Crystal  Space group  Case  Functional  Volume [Å³/atom]
ordered GaTe0.5Se0.5  P-3m1  -  PET-OMAD-S+D3(BJ) (machine-learned potential)  25.4
Ti2Co3NiSiGe3  P1  uniaxial strain ε = +1% along [100]  HSE  13.3